DFT results

formula & symmetry & functional & result \\
\hline
perite (PbBiO$_2$Cl) & - & r2SCAN & rms displacement at 298 K (O, a) 0.094 Å; rms displacement at 298 K (O, b) 0.115 Å; rms displacement at 298 K (O, c) 0.093 Å; rms displacement at 298 K (Cl, a) 0.141 Å; rms displacement at 298 K (Cl, b) 0.162 Å; rms displacement at 298 K (Cl, c) 0.134 Å \\
BiScSe$_3$ (bismuth scandium selenide) & P2$_1$/m & r2SCAN+rVV10 & rms displacement at 298 K (Bi, a) 0.142 Å; rms displacement at 298 K (Bi, b) 0.110 Å; rms displacement at 298 K (Bi, c) 0.141 Å; rms displacement at 298 K (Sc, a) 0.100 Å; rms displacement at 298 K (Sc, b) 0.098 Å; rms displacement at 298 K (Sc, c) 0.120 Å \\
hexagonal Cs2NaFeF6 & R-3m & r2SCAN+U & rms displacement at 298 K (Cs, c) 0.135 Å; rms displacement at 298 K (Cs, perpendicular to c) 0.123 Å; rms displacement at 298 K (Na, c) 0.109 Å; rms displacement at 298 K (Na, perpendicular to c) 0.117 Å; rms displacement at 298 K (Fe, c) 0.093 Å; rms displacement at 298 K (Fe, perpendicular to c) 0.097 Å \\
thenardite-type Cd$_2$SiO$_4$ & - & r2SCAN & rms displacement at 298 K (O, a) 0.094 Å; rms displacement at 298 K (O, b) 0.092 Å; rms displacement at 298 K (O, c) 0.088 Å \\
AgHg$_3$SbO$_6$ & R$\bar{3}$c & r2SCAN & rms displacement at 298 K (Ag, c) 0.088 Å; rms displacement at 298 K (Ag, perpendicular to c) 0.322 Å; rms displacement at 298 K (Hg, c) 0.129 Å; rms displacement at 298 K (Hg, perpendicular to c) 0.106 Å; rms displacement at 298 K (Sb, c) 0.078 Å; rms displacement at 298 K (Sb, perpendicular to c) 0.084 Å \\
MgWO$_4$ (magnesium tungsten oxide) & Pbcn & r2SCAN & rms displacement at 298 K (O, a) 0.081 Å; rms displacement at 298 K (O, b) 0.079 Å; rms displacement at 298 K (O, c) 0.073 Å \\
MgSO$_4$·5H$_2$O & P$\bar{1}$ & r2SCAN+rVV10 & rms displacement at 298 K (S, a) 0.096 Å; rms displacement at 298 K (S, b) 0.100 Å; rms displacement at 298 K (S, c) 0.098 Å; rms displacement at 298 K (O, a) 0.131 Å; rms displacement at 298 K (O, b) 0.138 Å; rms displacement at 298 K (O, c) 0.134 Å \\
Pt2SeS & P-4m2 & r2SCAN & rms displacement at 298 K (Pt, c) 0.066 Å; rms displacement at 298 K (Pt, perpendicular to c) 0.083 Å; rms displacement at 298 K (Se, c) 0.064 Å; rms displacement at 298 K (Se, perpendicular to c) 0.078 Å; rms displacement at 298 K (S, c) 0.066 Å; rms displacement at 298 K (S, perpendicular to c) 0.080 Å \\
Ca$_2$Zn$_2$As$_3$ (calcium zinc arsenide) & C2/m & r2SCAN & rms displacement at 298 K (Ca, a) 0.105 Å; rms displacement at 298 K (Ca, b) 0.101 Å; rms displacement at 298 K (Ca, c) 0.093 Å; rms displacement at 298 K (Zn, a) 0.110 Å; rms displacement at 298 K (Zn, b) 0.102 Å; rms displacement at 298 K (Zn, c) 0.103 Å \\
Ca2BiF & P21/c & r2SCAN+rVV10 & rms displacement at 298 K (Ca, a) 0.104 Å; rms displacement at 298 K (Ca, b) 0.110 Å; rms displacement at 298 K (Ca, c) 0.144 Å; rms displacement at 298 K (Bi, a) 0.091 Å; rms displacement at 298 K (Bi, b) 0.100 Å; rms displacement at 298 K (Bi, c) 0.121 Å \\
MgZrPd2Bi2 & I-42d & r2SCAN & rms displacement at 298 K (Mg, c) 0.107 Å; rms displacement at 298 K (Mg, perpendicular to c) 0.111 Å; rms displacement at 298 K (Zr, c) 0.077 Å; rms displacement at 298 K (Zr, perpendicular to c) 0.076 Å; rms displacement at 298 K (Pd, c) 0.087 Å; rms displacement at 298 K (Pd, perpendicular to c) 0.086 Å \\
ordered Ga$_{0.2}$Al$_{0.8}$P & Imm2 & r2SCAN & rms displacement at 298 K (Ga, a) 0.083 Å; rms displacement at 298 K (Ga, b) 0.085 Å; rms displacement at 298 K (Ga, c) 0.084 Å; rms displacement at 298 K (Al, a) 0.083 Å; rms displacement at 298 K (Al, b) 0.084 Å; rms displacement at 298 K (Al, c) 0.084 Å \\
Rb$_2$MnCl$_4$ (rubidium manganese chloride) & I4/mmm & r2SCAN+U+rVV10 & rms displacement at 298 K (Rb, c) 0.135 Å; rms displacement at 298 K (Rb, perpendicular to c) 0.175 Å; rms displacement at 298 K (Mn, c) 0.127 Å; rms displacement at 298 K (Mn, perpendicular to c) 0.110 Å; rms displacement at 298 K (Cl, c) 0.149 Å; rms displacement at 298 K (Cl, perpendicular to c) 0.160 Å \\
Au$_2$Se (gold selenide) & P4/nmm & r2SCAN+rVV10 & rms displacement at 298 K (Au, c) 0.171 Å; rms displacement at 298 K (Au, perpendicular to c) 0.122 Å; rms displacement at 298 K (Se, c) 0.132 Å; rms displacement at 298 K (Se, perpendicular to c) 0.128 Å \\
RbLuSe$_2$ (rubidium lutetium selenide) & R$\bar{3}$m & r2SCAN+rVV10 & rms displacement at 298 K (Rb, c) 0.112 Å; rms displacement at 298 K (Rb, perpendicular to c) 0.131 Å; rms displacement at 298 K (Lu, c) 0.096 Å; rms displacement at 298 K (Lu, perpendicular to c) 0.088 Å; rms displacement at 298 K (Se, c) 0.093 Å; rms displacement at 298 K (Se, perpendicular to c) 0.093 Å \\
BaPr$_2$PdO$_5$ (barium praseodymium palladium oxide) & P4/mbm & r2SCAN & rms displacement at 298 K (O, c) 0.091 Å; rms displacement at 298 K (O, perpendicular to c) 0.096 Å \\
Ba$_2$SiTe$_2$Se$_2$ & P2$_1$/m & r2SCAN+rVV10 & rms displacement at 298 K (Te, a) 0.130 Å; rms displacement at 298 K (Te, b) 0.146 Å; rms displacement at 298 K (Te, c) 0.113 Å; rms displacement at 298 K (Se, a) 0.126 Å; rms displacement at 298 K (Se, b) 0.102 Å; rms displacement at 298 K (Se, c) 0.127 Å \\
Ba$_3$Hf$_2$TiO$_9$ (barium hafnium titanium oxide) & P$\bar{3}$m1 & r2SCAN & rms displacement at 298 K (O, c) 0.082 Å; rms displacement at 298 K (O, perpendicular to c) 0.082 Å \\
Cu$_3$(OH)$_2$F$_4$ & P2$_1$/c & r2SCAN & rms displacement at 298 K (H, a) 0.157 Å; rms displacement at 298 K (H, b) 0.117 Å; rms displacement at 298 K (H, c) 0.159 Å; rms displacement at 298 K (F, a) 0.121 Å; rms displacement at 298 K (F, b) 0.123 Å; rms displacement at 298 K (F, c) 0.100 Å \\
Mn2CoSn & Imm2 & r2SCAN & rms displacement at 298 K (Sn, a) 0.075 Å; rms displacement at 298 K (Sn, b) 0.075 Å; rms displacement at 298 K (Sn, c) 0.088 Å \\
LuMoO$_4$ (lutetium molybdenum oxide) & C2/c & r2SCAN+U & rms displacement at 298 K (O, a) 0.077 Å; rms displacement at 298 K (O, b) 0.075 Å; rms displacement at 298 K (O, c) 0.077 Å \\
Ba-Pd-Sn compound BaPdSn$_3$ & I4mm & r2SCAN & rms displacement at 298 K (Ba, c) 0.107 Å; rms displacement at 298 K (Ba, perpendicular to c) 0.106 Å; rms displacement at 298 K (Pd, c) 0.094 Å; rms displacement at 298 K (Pd, perpendicular to c) 0.099 Å; rms displacement at 298 K (Sn, c) 0.098 Å; rms displacement at 298 K (Sn, perpendicular to c) 0.102 Å \\
RbNd$_2$CuS$_4$ (rubidium neodymium copper sulfide) & Cmcm & r2SCAN & rms displacement at 298 K (Rb, a) 0.117 Å; rms displacement at 298 K (Rb, b) 0.115 Å; rms displacement at 298 K (Rb, c) 0.149 Å; rms displacement at 298 K (Nd, a) 0.083 Å; rms displacement at 298 K (Nd, b) 0.091 Å; rms displacement at 298 K (Nd, c) 0.090 Å \\
Rb$_5$SiO$_4$(OH) & C2/m & r2SCAN & rms displacement at 298 K (Si, a) 0.094 Å; rms displacement at 298 K (Si, b) 0.108 Å; rms displacement at 298 K (Si, c) 0.099 Å; rms displacement at 298 K (O, a) 0.130 Å; rms displacement at 298 K (O, b) 0.140 Å; rms displacement at 298 K (O, c) 0.136 Å \\
Hf3SnO8 & P2 & r2SCAN & rms displacement at 298 K (O, a) 0.075 Å; rms displacement at 298 K (O, b) 0.075 Å; rms displacement at 298 K (O, c) 0.073 Å \\
La$_4$Ce$_3$YN$_8$ (lanthanum cerium yttrium nitride) & R$\bar{3}$m & r2SCAN & rms displacement at 298 K (La, c) 0.071 Å; rms displacement at 298 K (La, perpendicular to c) 0.069 Å; rms displacement at 298 K (Ce, c) 0.065 Å; rms displacement at 298 K (Ce, perpendicular to c) 0.065 Å; rms displacement at 298 K (Y, c) 0.068 Å; rms displacement at 298 K (Y, perpendicular to c) 0.069 Å \\
Cs2NaCoF6 & C2/m & r2SCAN+U & rms displacement at 298 K (Co, a) 0.097 Å; rms displacement at 298 K (Co, b) 0.098 Å; rms displacement at 298 K (Co, c) 0.097 Å; rms displacement at 298 K (F, a) 0.132 Å; rms displacement at 298 K (F, b) 0.136 Å; rms displacement at 298 K (F, c) 0.136 Å \\
BaPt$_2$O$_6$ (barium platinum oxide) & P$\bar{3}$1m & r2SCAN & rms displacement at 298 K (Ba, c) 0.086 Å; rms displacement at 298 K (Ba, perpendicular to c) 0.109 Å; rms displacement at 298 K (Pt, c) 0.094 Å; rms displacement at 298 K (Pt, perpendicular to c) 0.070 Å; rms displacement at 298 K (O, c) 0.117 Å; rms displacement at 298 K (O, perpendicular to c) 0.101 Å \\
Cu$_2$MgSe$_2$ (copper magnesium selenide) & R$\bar{3}$m & r2SCAN & rms displacement at 298 K (Cu, c) 0.116 Å; rms displacement at 298 K (Cu, perpendicular to c) 0.166 Å; rms displacement at 298 K (Mg, c) 0.094 Å; rms displacement at 298 K (Mg, perpendicular to c) 0.125 Å; rms displacement at 298 K (Se, c) 0.089 Å; rms displacement at 298 K (Se, perpendicular to c) 0.099 Å \\
MgSnTeO6 & P321 & r2SCAN & rms displacement at 298 K (Mg, c) 0.076 Å; rms displacement at 298 K (Mg, perpendicular to c) 0.076 Å; rms displacement at 298 K (Sn, c) 0.062 Å; rms displacement at 298 K (Sn, perpendicular to c) 0.056 Å; rms displacement at 298 K (Te, c) 0.059 Å; rms displacement at 298 K (Te, perpendicular to c) 0.051 Å \\
calcium manganese pyrophosphate (CaMnP2O7) & P-1, #2 & r2SCAN+U & rms displacement at 298 K (Ca, a) 0.112 Å; rms displacement at 298 K (Ca, b) 0.086 Å; rms displacement at 298 K (Ca, c) 0.098 Å; rms displacement at 298 K (Mn, a) 0.086 Å; rms displacement at 298 K (Mn, b) 0.090 Å; rms displacement at 298 K (Mn, c) 0.082 Å \\
Sc-Zn compound ScZn$_2$ & P6$_3$/mmc & r2SCAN & rms displacement at 298 K (Sc, c) 0.091 Å; rms displacement at 298 K (Sc, perpendicular to c) 0.089 Å; rms displacement at 298 K (Zn, c) 0.086 Å; rms displacement at 298 K (Zn, perpendicular to c) 0.088 Å \\